formula & case & theory & remark & interatomic distance from the attacked Ge center to the leaving-group S [angstrom] & distance from the molecule-derived O to the attacked Ge site [angstrom] & distance between the O of the molecule and the transferred H [angstrom] & distance between the leaving-group sulfur and the transferring hydrogen [angstrom] \\
\hline
amorphous GeS2 & reaction Ge-S + H2O → Ge-OH + H-S of one molecule with one Ge-S bond, at one 2.14 Å bond picked for a low transition state and for a low product, with the attacked Ge bonded to 3 S, and the leaving S to 2 Ge at an angle of 100° to the bond, with the molecule beside it, before it reacts & r2SCAN+rVV10 & a learned potential made the glass & 2.18 & 1.94 & 1.03 & 3.88 \\